rhombohedral lanthanum gallate (R-3c), 1.5 GPa by SCAN0 → computed E_g^dir 6.912 eV [experiment: LaGaO3 (orthorhombic perovskite, Pnma) at ambient pressure: band gap = 4.4 eV]
GeSn2Zn3O6 (P4mm), 1 GPa by DD-r²SCANH → computed E_g^dir 3.078 eV
NaC (sodium carbide) (I41/acd) by GW (G0W0@HSE06) → computed E_g^dir 6.389 eV
LiAgB2S4 (I-4), [110], [001] shear strain component = +1.12% by HSE06 → computed E_g^dir 3.469 eV, strain energy 0.319 meV atom⁻¹, shear stress σ_s 0.585 GPa
Ba2CdAs2 (Ibam) by PBEsol → computed E_g^dir 0.736 eV
Sc2Bi2Sb2Se9 (Cm) by r²SCAN+D3(BJ) → computed E_g^dir 1.115 eV
C6H2B2Cl2O4 (P-1) by rVV10 → computed E_g^dir 3.459 eV
K2OsO2F4 (C2/m) by rev-vdW-DF2 → computed E_g^dir 1.307 eV
CsBiCl6 (R-3m), in the unit cell of CsSbCl6 by PBE0 → computed E_g^dir 2.660 eV
Sc3Y2Ga2N7 (R3m), in the unit cell of Sc3In2Ga2N7 by GW (G0W0@r²SCAN) → computed E_g^dir 1.699 eV
K3Cd2F7 (I4/mmm), in the unit cell of K3Zn2F7 by r²SCAN → computed E_g^dir 5.854 eV
Rb2TeO2F4 (I4/m), -1.5% [100] uniaxial strain by evGW@r²SCAN → computed E_g^dir 8.524 eV, median energy of optical excitations 18.81 eV
CdSn2ZnO4 (Imm2) by evGW0@r²SCAN → computed E_g^dir 2.196 eV
Ag3AuHg2O8 (P-1), -1% uniaxial strain along [100] by HSE06 → computed E_g^dir 1.993 eV, strain energy 0.501 meV atom⁻¹, applied uniaxial stress (σ > 0 for tension) -1.049 GPa
LiPbTeF (P4/nmm) by HSE06 → computed E_g^dir 1.858 eV
ZrPt2S3Se3 (P3m1) by HSE06+D3 → computed E_g^dir 1.643 eV